Formula; Symmetry; Case; Method; Remark; Result
Al3Sc; Pm-3m; free-standing 1.18 nm thick (111) film, 5 atomic layers, with 3.5 Cl atoms/nm² adsorbed in an ordered layer on the top face, 300 K, current along [1-21]; DFT (r2SCAN); not checked against measurements; "ballistic conductance per width 4.20 G₀/nm; ballistic conductance per cross-sectional area 0.276 ×10¹⁵ S/m²; ratio to the bulk's ballistic conductance per area 0.491; ratio to the bulk's conductivity (at the same constant relaxation time) 0.182; ratio to the clean film's ballistic conductance (along the same crystal direction) 0.813"
gas-phase ion-pair formation e⁻ + MeNH2 → CH3⁺ + NH2⁻ + e⁻; -; parent molecule: methylamine; B2GP-PLYP-D3(BJ)//ωB97X-D3(BJ); not checked against measurements; thermochemical threshold energy at 0 K 12.59 eV